Computed values

Mo(acac)3* → Mo(acac)2* + acac* on B-precovered Mo(110) (24.0 B/nm²), 1.75 nm² cell, acac: acetylacetonate by optB88-vdW//rev-vdW-DF2 (remark: the same calculation in rev-vdW-DF2 missed its lab check on clean surfaces' barriers; the search may have missed a lower arrangement of the layer; DFT didn't follow the whole path; it binds differently on the clean surface) => ΔΔE_TS (covered − clean, each vs. gas phase) 3.79 eV